Q: What does DFT (r2SCAN) give for hexagonal Zn3Au2RhY3 [No. 189]?
A: The electronic density of states at the Fermi level N(E_F) is 0.77 per eV per atom.

Q: What does DFT (r2SCAN) give for cubic Cu4PdSb [No. 216]?
A: The electronic density of states at the Fermi level N(E_F) is 0.37 per eV per atom.

Q: What does DFT (r2SCAN) give for tetragonal FeCr3V4 [No. 123]?
A: The electronic density of states at the Fermi level N(E_F) is 0.61 per eV per atom.

Q: What does DFT (r2SCAN) give for tetragonal HfMg [No. 129]?
A: The electronic density of states at the Fermi level N(E_F) is 0.38 per eV per atom.

Task: estimate the r2SCAN+rVV10 result for rhombohedral Sn3Bi2Te6 [No. 160].
Answer: electronic density of states at the Fermi level N(E_F) 0.10 per eV per atom

Task: estimate the DFT (r2SCAN) result for Ti6BP2 [P-62m].
Answer: electronic density of states at the Fermi level N(E_F) 0.29 per eV per atom

Q: What does DFT (r2SCAN) give for monoclinic Pt3Ru4Ni2 [No. 12]?
A: The electronic density of states at the Fermi level N(E_F) is 0.86 per eV per atom.

Task: estimate the DFT (r2SCAN) result for tetragonal GaCu3 [No. 139].
Answer: electronic density of states at the Fermi level N(E_F) 0.28 per eV per atom